Calculations on ScInSb2Se6 (space group Pm) with HSEsol (remark: doubtful: it includes the strain energy of another functional's geometry) yield a ΔH_mix relative to ScSbSe3 (P21/m) and InSbSe3 (P21/m) of 5.908 meV/atom.